PbSiP2 (P3m1), -1.5% biaxial strain in the (0001) plane; PBE+D3(BJ); lattice constant a 3.664 Å; lattice constant c 8.484 Å; density 5.003 g/cm³; mean distance to the nearest neighbour 2.338 Å; shortest distance from Si to its first shell of neighbours 2.203 Å; longest distance from Si to its first shell of neighbours 2.320 Å
cubic Y3TlZnP4 (P-43m, no. 215), ε_biax = -1.6% in the (001) plane; PBE; density 4.081 g/cm³; mean distance to the nearest neighbour 2.633 Å; shortest distance from Zn to its first shell of neighbours 2.495 Å; longest distance from Zn to its first shell of neighbours 2.495 Å; strain normal to the (001) plane 1.608 %
orthorhombic PbGe3O8 (Immm, no. 71); PBEsol; volume 11 Å³/atom
trigonal Cu2AlGaO4 (P-3m1, no. 164); PBE; shear modulus (Hill average) 67.83 GPa; Young's modulus (Hill average) 178.1 GPa; elastic constant C11 250.4 GPa; elastic constant C12 77.32 GPa; elastic constant C13 88.38 GPa
tetragonal Ba2NbZrO6 (P4/mmm, no. 123); AM05 (remark: doubtful: it includes the strain energy of another functional's geometry); formation energy -3.0 eV/atom
Ag3LiS2 (Ibam), -1.5% uniaxial strain along [100]; CHGNet 0.3.0 (machine-learned potential); energy relative to the unstrained cell 0.076 meV/atom; uniaxial stress, positive in tension -0.090 GPa
hexagonal ZrFe6Ge6 (P6/mmm, no. 191), ε_biax = -1.2% in the (11-20) plane; PBEsol; magnetic moment 0.6 μB/atom
tetragonal FeMnCdPb (P4mm, no. 99); SevenNet-l3i5 (machine-learned potential); elastic constant C11 90.65 GPa; elastic constant C12 94.19 GPa; elastic constant C13 78.25 GPa; elastic constant C33 135.2 GPa; elastic constant C44 23.15 GPa
C15 ZrZn2 (Fd-3m); PBEsol; formation energy -0.3 eV/atom [lab value: formation enthalpy -148 kJ/mol (298 K)]
hexagonal In2PCl (P-6m2, no. 187), at 4 gigapascals; rev-vdW-DF2; lattice constant a 4.071 Å; lattice constant c 15.78 Å; density 4.343 g/cm³; mean distance to the nearest neighbour 2.615 Å; shortest distance from In to its first shell of neighbours 2.446 Å; longest distance from In to its first shell of neighbours 2.783 Å
orthorhombic Cu3PS4 (Pmn2_1, no. 31); LAK; calculated band gap 1.5 eV
Nb2CSi (R-3m); PBE; volume 14 Å³/atom